DFT results

crystal; symmetry; system; functional; remark; result
Cd4SSeTe2; Pmm2; neutral Te vacancy, 32-atom cell; PBEsol; -; "mean outward shift of the defect site's first shell of neighbours -0.138 Å; largest shift of a host atom 0.819 Å"
W3Mo2S5Se5; Cm, No. 8; two-dimensional structure, layer count 1; HISS; -; calculated band gap 2.1 eV
HfGeO4; Cmmm, No. 65; neutral vacant O site (next to 1 Ge and 2 Hf), 24-atom host supercell; r²SCAN; -; "mean outward shift of the defect site's first shell of neighbours -0.124 Å; largest shift of a host atom 0.534 Å"
Sr2LaSc3Sn2O12; R3, No. 146; -; mBJ; -; calculated band gap 4.9 eV
Zr2MoGe6; C222; -; PBEsol+DMFT; -; "largest lasting moment of a d shell in the paramagnet 0.105 μB; largest instantaneous moment of a d shell 1.769 μB; mass enhancement of the quasiparticles 1.043"
Ni5AsTe2; I4/mmm, No. 139; two-dimensional structure, 3L; rev-vdW-DF2; -; density of states within about 0.2 eV of the Fermi level 0.752 states/eV per atom
GdNi2O4; I41/a; neutral Ni-on-Gd antisite, 28-atom cell, from the pure elements; PBEsol; -; formation energy 8.6 eV
YZnGa3; I4mm, No. 107; -; r²SCAN; -; density of states within about 0.2 eV of the Fermi level 0.204 states/eV per atom
B1 InP; -; Ag substituting for In, on 1 of 16 sublattice sites; PET-MAD-S 1.6 (machine-learned potential); -; substitution energy 1.3 eV
ZrSnO4; I-4m2, No. 119; (100) face, 9.9 Å thick; LDA; doubtful: it includes the strain energy of another functional's geometry; surface energy 1.3 J/m2
Nb2Mn3Al; P63/mmc; -; PBEsol; -; "transverse speed of sound in a polycrystal 2.811 km/s; elastic Debye temperature 397.8 K"
In3Se; R-3m; -; HISS; -; calculated band gap 0.0 eV